First-principles data

2H-WSe2:Os (P63/mmc, [Os] = 6.7×10²⁰ cm⁻³, 4.17% of W sites), bulk layered material, dopants in the neutral charge state, periodically repeated, pristine-host r2SCAN+rVV10 cell, C2v (mm2) point symmetry at the dopant site, without SOC by LAK on r2SCAN+rVV10 geometries (remark: not checked against measurements; other states lie between the host-like edges) -> calculated doped-minus-undoped band gap difference using the host-like band edges 0.033 eV
Ag in place of one Ti atom 3.8 Å below the Si/Ti-terminated Ti5Si3(0001) surface by BEEF-vdW on rescaled rev-vdW-DF2 geometries (remark: the same calculation in rev-vdW-DF2 missed its lab check on pure metals) -> substitutional energy of Ag at the Ti site (μ_Ag and μ_Ti from the pure solids) 2.34 eV
the gas-phase reaction SiCl3(CH2CH2CH3) + Si(CH3)(OSiH3)3 → SiCl2(CH3)(CH2CH2CH3) + SiCl(OSiH3)3, second reactant: a molecular model of a methyl; surface modeled: a low-k organosilicate by ωB97M-V//ωB97X-D3(BJ) (remark: not checked against measurements) -> ΔG_r at 1 bar and 100 °C -10.8 kJ mol⁻¹, ΔG_r at 1 bar and 200 °C -11.5 kJ mol⁻¹, ΔG_r at 1 bar and 300 °C -12.1 kJ mol⁻¹, ΔG_r at 1 bar and 400 °C -12.6 kJ mol⁻¹
reaction CoCp(CO)2(g) + 2 SiH2Cl2(g) → CoSi2(s) + 5/2 C2H2(g) + 2 CO(g) + 4 HCl(g) by ωB97M-V with measured sublimation enthalpies and rev-vdW-DF2's formation energy of the solid (remark: this method missed its lab check) -> Δ_rH(298 K) 6.13 eV
isolated Sn adatom on clean wurtzite ZnO(10-10) by rev-vdW-DF2 (remark: the same calculation in r2SCAN+rVV10 missed its lab check on metal adatoms; the adatom is metastable, as it's lower once it enters or rearranges the surface) -> adatom adsorption energy, E_ads = E(slab+atom) − E(slab) − E(atom) -2.737 eV
hydroxylated α-cristobalite SiO2(101) (single silanols, 4.9 OH/nm²), band of the umbrella of CH3 bonded to O (one mode per cell) at the reacting site after the step O-H* + Hf(MeCp)2Me(OMe) → O-Hf(MeCp)Me(OMe)* + MeCpH, 1.6 nm² surface cell by PBEsol (remark: such values missed their lab check in r2SCAN+rVV10; the product may have lower forms) -> ω_harm 1402 cm-1
(001)-oriented monoclinic P21/c Hf0.5Zr0.5O2 between two O-ended IrO2(100) electrodes, short-circuited, 8 cation planes thick, ordered alloy, clamped to the polar phase's lattice, twofold axis a along the polar phase's long axis, rutile IrO2 strained to fit the film, abrupt single-domain model by PBEsol on r2SCAN+rVV10 geometries (remark: not checked against measurements) -> magnitude of the film's internal electric field along the surface normal 1.3 MV/cm
a Si dangling bond (backed by two Si and one O) with added F near the interface of HfSiO4 on Si(001), 0.6 Å into the Si from interface 2, the lower (001) face of Si against HfSiO4 by HSE06 (remark: one site in one model; the site was built around H, so may be tight; a lower structure may be missing; not checked against measurements) -> ΔE_rxn for passivation (ref. molecular F2, E_F at Si midgap, neg. = exothermic) -5.18 eV, reaction energy for passivation by HF with release of 1/2 H2 (E_F at Si mid-gap, negative = exothermic) -2.27 eV